Calculated properties

Compound, Symmetry, Method, Remark, Result
RhSr2Si, "Amm2, #38", r2SCAN, -, states at the Fermi level per eV per atom of its element (Sr 4d) 0.31; states at the Fermi level per eV per atom of its element (Rh 4d) 0.46; states at the Fermi level per eV per atom of its element (Si 3p) 0.49
Zr2HfSc5, "Pbam, #55", r2SCAN, -, plasma frequency 2.08 eV; rms Fermi velocity 1.71 ×10⁵ m/s; resistivity times mean free path 21.4 ×10⁻¹⁶ Ω m²; lowest plasma frequency 1.87 eV; highest plasma frequency 2.23 eV; resistivity times mean free path along best axis 19.0 ×10⁻¹⁶ Ω m²
Au2GdLi, "P6_3/mmc, #194", r2SCAN, -, "sizes of spin moments (with spin-orbit coupling, Gd) 7.08 μB"
Ni4Ti2ScGe4, "Immm, #71", r2SCAN, -, states at the Fermi level per eV per atom of its element (Sc 3d) 0.91; states at the Fermi level per eV per atom of its element (Ti 3d) 0.93; states at the Fermi level per eV per atom of its element (Ni 3d) 0.77; states at the Fermi level per eV per atom of its element (Ge 4s) 0.010; states at the Fermi level per eV per atom of its element (Ge 4p) 0.26
Al2ZnAu4Y, "R-3m, #166", r2SCAN, -, formation energy -0.55 eV/atom
Fe2Ni, Cmcm, r2SCAN, -, site moments (Ni) 0.90 μB
Rh3GdC, "Pm-3m, #221", r2SCAN, "metallic, and in good metals electrons carry most of the heat", electronic thermal conductivity by Wiedemann Franz at 300 K (PBEsol) 33 W/(m K); bulk over shear modulus 2.79; longitudinal sound speed 5.32 km/s; transverse sound speed 2.62 km/s; mean sound speed 2.94 km/s; Debye temperature 359 K; minimum lattice thermal conductivity 0.99 W/(m K)
In2AgTe3At, "Cm, #8", r2SCAN+rVV10, -, formation energy -0.36 eV/atom
In4As3S, "I-42m, #121", r2SCAN+rVV10, -, unscreened plasma energy of free electrons 3.38 eV; least unscreened plasma energy over polarisations 3.15 eV; lowest plasmon 1.23 eV; width of clear window above plasmon 1.00 eV; sunlight absorbed by an opaque piece 66 %; daylight through a 10 nm film 70 %
La2Rh4BiAs3, P-4m2, r2SCAN, -, mean Bader basin volume (La) 21.2 Å³; mean Bader basin volume (Rh) 19.3 Å³; mean Bader basin volume (Bi) 21.8 Å³; mean Bader basin volume (As) 18.7 Å³
Bi2IrCoZr2, "Pm, #6", r2SCAN, -, formation energy -0.59 eV/atom
C7H9NO2, "P-1, #2", r2SCAN+rVV10, -, elastic constant (C11) 38.8 GPa; elastic constant (C12) 13.7 GPa; elastic constant (C13) 9.2 GPa; elastic constant (C22) 20.6 GPa; elastic constant (C23) 6.8 GPa; elastic constant (C33) 38.0 GPa
CuAgAu2, Pmm2, HSE06, -, computed band gap 0.00 eV
HfNb3O6, R-3, r2SCAN, -, quadrupole coupling size (Nb) 39.8 MHz; highest NQR line (Nb) 6.44 MHz
Sc5Ir4Ga, P4/mmm, r2SCAN, -, computed band gap 0.00 eV
Ca2Pd2Sn, Fdd2, r2SCAN, -, interband ε2 (0.5 eV) 63; interband ε2 (0.75 eV) 56; interband ε2 (1 eV) 46; interband ε2 (1.25 eV) 35; interband ε2 (1.5 eV) 24; interband ε2 (2 eV) 14
GaMnV2, "Immm, #71", r2SCAN, -, absorption of a small sphere in water (400 to 700 nm) 9.4 μm²/μm³; absorption of a small sphere in water (700 to 1350 nm) 3.8 μm²/μm³
In3Ir2La2, "C2/m, #12", r2SCAN, -, "electrons per atom (filled shells, La 5d) 2.1; band centre from the Fermi level (filled shells, La 5d) -2.56 eV; electrons per atom (filled shells, La 4f) 0.2; band centre from the Fermi level (filled shells, La 4f) -1.76 eV; electrons per atom (filled shells, Ir 5d) 8.1; band centre from the Fermi level (filled shells, Ir 5d) -2.44 eV"
Fe4MnSi3, "Amm2, #38", r2SCAN, -, states at the Fermi level per eV per atom of its element (Mn 3d) 0.45; states at the Fermi level per eV per atom of its element (Fe 3d) 0.90; states at the Fermi level per eV per atom of its element (Si 3p) 0.14
GaSbS3, "P2_1/c, #14", r2SCAN+rVV10 shifted to the HSE06 gap, -, refractive index at 589 nm (nearly perpendicular to the ab plane) 2.83; refractive index at 589 nm (along b) 2.94; refractive index at 589 nm (at 5° from a) 3.07
IrRhVMg, "P4mm, #99", r2SCAN, -, field gradient Vzz (Mg) -0.21 ×10²¹ V/m²; field gradient's asymmetry (Mg) 0.00; quadrupole coupling size (Mg) 1.02 MHz; highest NQR line (Mg) 0.306 MHz; field gradient Vzz (V) 0.68 ×10²¹ V/m²; field gradient's asymmetry (V) 0.00
YPdZn, Cmcm, r2SCAN, -, width of hyperbolic range 0.00 eV; mean interband ε2 from 800 to 2500 nm 33
AuMgBa2, "P4/mmm, #123", r2SCAN, -, wavelength (dip in reflectance) 650 nm; reflectance (dip in reflectance) 41 %
Ti4MoN4, I4/m, HSE06, -, computed band gap 0.00 eV
MnGa2O4 (manganese gallate), "Imma, #74", r2SCAN+U, -, energy above hull 66 meV/atom; density 5.74 g/cm³
InPt6Ni, "P4/mmm, #123", r2SCAN, -, quadrupole coupling size (In) 26.8 MHz; highest NQR line (In) 4.45 MHz
Co2Sr2As2N, "C2/m, #12", r2SCAN, -, volume 18.9 Å³/atom
ZnAu4Sc5, "P4/mmm, #123", r2SCAN, "metallic, and in good metals electrons carry most of the heat", bulk over shear modulus 2.44; longitudinal sound speed 4.22 km/s; transverse sound speed 2.17 km/s; mean sound speed 2.43 km/s; Debye temperature 271 K; minimum lattice thermal conductivity 0.67 W/(m K)
Zn2Ni, "Cmcm, #63", r2SCAN, -, elastic constant (C11) 165 GPa; elastic constant (C12) 132 GPa; elastic constant (C13) 139 GPa; elastic constant (C22) 210 GPa; elastic constant (C23) 83.7 GPa; elastic constant (C33) 208 GPa
Ni5Zn2AlB2, P4/mbm, r2SCAN, -, colour CIELAB (L*) 78; colour CIELAB (a*) -3; colour CIELAB (b*) 10; colour CIELAB (C*) 10
Sn3CuNi12, "P4/mmm, #123", r2SCAN, -, volume 12.1 Å³/atom
C10H14N2O4S, "P-1, #2", r2SCAN+rVV10, -, volume 9.5 Å³/atom